DFT results

## Ti-doped orthorhombic Pbcn Hf0.5Zr0.5O2 with 25% of cation sites doped, fully relaxed Hf12Zr12Ti8O64 supercell, one special quasi-random structure
r2SCAN+rVV10 results
effective coordination number (ECN) of Ti: 5.5
average first-shell bond length of Ti: 1.958 Å
effective coordination number (ECN) of Hf: 5.8
average first-shell bond length of Hf: 2.073 Å
effective coordination number (ECN) of Zr: 5.7
average first-shell bond length of Zr: 2.087 Å

## perovskite modification of BaTiO3, film orientation: (111), biaxial strain: -2%, SG: R3m
r2SCAN+rVV10 results
remark: not checked against measurements
ECN of Ti: 5.5
maximum displacement of titanium atoms from their ideal sites: 0.15 Å
maximum displacement of oxygen atoms from their ideal sites: 0.01 Å